- C$_{6}$H$_{12}$N$_{2}$O$_{3}$ (P-1): r2SCAN+rVV10 mean Bader basin volume (C) 7.3 Å³, mean Bader basin volume (H) 4.9 Å³, mean Bader basin volume (O) 17.9 Å³, mean Bader basin volume (N) 13.6 Å³
- Zr5Fe4Cu (P4/mmm): DFT (r2SCAN) calculated band gap 0.00 eV